DFT results

HISS gives the (11-20) rhombohedral PdNiF$_6$ surface in R-3 (4.9 Å thin film) a largest spin moment on one atom of 1.781 μB.
PBEsol+U predicts that the (1 1 0) triclinic Ag$_2$PdCoF$_6$ surface in P-1 (6.4 Å thin film) has a largest spin moment on one atom of 3.131 μB.
PBEsol+SOC gives tetragonal HgCoC$_4$N$_4$S$_4$ in I-4 a largest spin moment on one atom of 2.434 μB and a largest orbital moment on one atom, in size of 0.132 μB.
HSE06 gives orthorhombic Sr$_4$MoWO$_8$ in Cmmm a largest spin moment on one atom of 2.133 μB.